Calculated properties

Calculations on a symmetric Σ9 (221)[1-10] tilt boundary with Cu-for-Al substitution in RuAl (CsCl prototype) (areal solute density 1.25 atoms/nm²) with DFT-PBEsol (remark: not checked against measurements) yield an E_seg at the most stable site vs. the same site type in bulk RuAl (negative if bound) of -0.36 eV.